| formula | symmetry | case | functional | remark | result |
|---|---|---|---|---|---|
| quartz (SiO2) | P3221, no. 154 | arsenic-fluorine pair (As_Si–F_O), charge -1, spin 1/2, about C1 symmetry, nucleus: O with 2 Si at 1.60 to 1.61 Å, 3.45 Å from the atom with the most spin | PBEsol on HSE06 geometries | this charge is never the stable one | ¹⁷O A_iso -10.8 MHz; anisotropic ¹⁷O hyperfine coupling constant b (A∥ = a + 2b) -0.86 MHz; ¹⁷O quadrupole coupling constant -5.08 MHz; net unpaired spin inside the atomic Voronoi polyhedron 0.020 electrons |
| amorphous InGaZnO_x (In/Ga/Zn molar ratio 3/2/1) | - | Ga atom (bonded to 5 O at 1.87 to 2.12 Å), defect-free, melt-quenched sample 1 | r2SCAN with semicore states | such values missed their lab check; a learned potential made the glass | NQCC C_Q for Ga-71 -15.7 MHz |
| initially bare amorphous InGaZnO4, after adsorbing 0.9 HCl per nm² | - | 1.16 nm² cell | HSE06//r2SCAN+rVV10 | one patch of a glass that a learned potential made | vacuum potential energy step change from the unmodified surface, relative to the deep-slab potential -0.10 eV |
| clean Si(001)-2×1 | - | band of the Si-P stretch of PH2 bonded to Si (mixed with the skeletal bend at Si bonded to C, P and two Si; skeletal bend at CH bonded to three Si; one mode per cell) at the reacting site after the step PH3(g) → PH2* + H* (at the two atoms of one dimer (bare Si and bare C)), 2.4 nm² cell | DFT (PBEsol) | not checked against measurements; the product may have lower forms; less sure, as it couples to atoms that were held | integrated IR absorption intensity per cell, polarised along the surface normal 4.7 km/mol |